Computed values

Calculations on Zr3HfN4 (Pm-3m) with r2SCAN+D3(BJ) yield a formation energy of -2.00 eV per atom.
With DFT (r2SCAN), we obtain for MoVN (P4/nmm) a formation energy of -0.75 eV per atom.
Calculations on SnGe2SiSe8 (P-4) with DFT (PBEsol) yield a formation energy of -0.28 eV per atom.
Calculations on Ba3Ti2Te6 (I4/mmm) with MACE-MPA-0 (machine-learned potential) yield a formation energy of -1.23 eV per atom.
Calculations on HfSn2S2Se4 (P3m1) with r2SCAN+rVV10 yield a formation energy of -0.88 eV per atom.
Calculations on Ni2LaMgGe2 (P-3m1) with DFT (r2SCAN) yield a formation energy of -0.61 eV per atom.
Calculations on Pt2NbMn (P4/mmm) with r2SCAN+rVV10 yield a formation energy of -0.64 eV per atom.
With hybrid DFT (HSE06), we obtain for Nb7Ge (Pm-3) a formation energy of -0.21 eV per atom.
Calculations on Fr2Cu2TiTe4 (C222) with DFT (PBEsol) yield a formation energy of -0.67 eV per atom.
With hybrid DFT (HSE06), we obtain for Ga5In2P7 (R3m) a formation energy of -0.44 eV per atom.
With DFT (PBEsol), we obtain for LuY2La3Sb3As3 (Cm) a formation energy of -1.35 eV per atom.
With DFT (PBEsol), we obtain for RuBa2BO6 (Fm-3m) (remark: not the ground state; doubtful) a formation energy of -1.71 eV per atom.
Calculations on CaRbCsFI3 (Imm2) with PET-MAD-S 1.6 (machine-learned potential) yield a formation energy of -2.36 eV per atom.
Calculations on Zn2HgCdSe4 (P-42m) with PET-OMAD-S (machine-learned potential) yield a formation energy of -0.51 eV per atom.
With DFT (PBEsol), we obtain for SiGe (P-4m2) a formation energy of 0.01 eV per atom.
Calculations on Mo4Mn (R-3m) with hybrid DFT (HSE06) (remark: not the ground state; doubtful) yield a formation energy of 0.17 eV per atom.
With hybrid DFT (HSE06), we obtain for GaZnZr4 (I422) (remark: doubtful: it includes the strain energy of another functional's geometry) a formation energy of -0.33 eV per atom.
With MACE-MPA-0 (machine-learned potential), we obtain for Y4GaInP6 (Cm) a formation energy of -0.87 eV per atom.
Calculations on PtPd2Ta (P4/mmm) with hybrid DFT (HSE06) yield a formation energy of -0.52 eV per atom.
Calculations on Hf6N2O (P-31m) with r2SCAN+rVV10 yield a formation energy of -1.65 eV per atom.
With DFT (PBEsol), we obtain for NiIrMnV (Pmmm) (remark: doubtful) a formation energy of -0.33 eV per atom.
Calculations on PbGeSn2S3Se (Pm) with DFT (PBEsol) yield a formation energy of -0.41 eV per atom.
With DFT-LDA, we obtain for Rh2As2SeS (P21) (remark: doubtful: it includes the strain energy of another functional's geometry) a formation energy of -0.68 eV per atom.
Calculations on GaCdSbSe (R3m) with PET-OMAD-S (machine-learned potential) yield a formation energy of -0.34 eV per atom.